| Formula | Symmetry | Method | Bulk modulus K [GPa] |
|---|---|---|---|
| InGaAl3P5 | Imm2 | PBEsol | 82 |
| GePb2Te3 | P-3m1, trigonal | HSE06 | 45 |
| Ga4AlN2As3 | R3m | PET-MAD-S 1.6 (machine-learned potential) | 90 |
| ordered GaTe0.25Se0.5S0.25 | Cm, monoclinic | SevenNet-0+D3(BJ) (machine-learned potential) | 25 |